DFT results

When Mn1 Ti2 V2 in I4/mmm, tetragonal is calculated with MACE-MPA-0 (machine-learned potential), the incompressibility is 134 GPa.
When an atomically thin sheet of Br2 F1 Y1 in Immm, orthorhombic (1L nanosheet) is calculated with vdW-DF2, the conduction band minimum below the vacuum level is 4.00 eV.